First-principles data

1. amorphous InGaZnO4, Zn atom (bonded to 5 O; 3.04 Å from the defect) at an O vacancy holding one H (charge +1; as H on metal; the missing O was bonded to 2 In and 1 Zn; nearest metals In at 2.1 Å, In at 2.1 Å, Zn at 2.3 Å, Ga at 2.9 Å and Zn at 3.1 Å): LAK on r2SCAN geometries (remark: such values missed their lab check; a learned potential made the glass; the structure isn't a minimum in HSE06) ⁶⁷Zn NQCC (C_Q) 22.4 MHz